Calculated properties

1. MgNaBr<sub>2</sub>Cl [#63]: hybrid DFT (HSE06) theoretical smallest direct band-gap energy E<sub>g</sub>,dir 5.14 eV, theoretical E<sub>g</sub>^SOC 5.06 eV